Calculations on the Y3InO6 (100) surface in Pnnm with r²SCAN yield a surface energy γ of 1.08 J m⁻².